DFT-r2SCAN predicts that PbGe2Br6 (space group #12) (remark: doubtful: the cells may differ in a second way, such as a distortion that only some of them made, so their differences needn't come from the stated change) has a mh* (harmonic average over directions) of 4.712 m0. r2SCAN+rVV10 predicts that GaBiS (space group #166) has a mass density of 7.128 g/cm3, a mean nearest-neighbour distance of 2.602 Å, a unit-cell edge length a of 3.489 Å, a unit-cell edge length c of 41.20 Å and a mean bond length between the S site and its 4 nearest neighbours of 2.613 Å.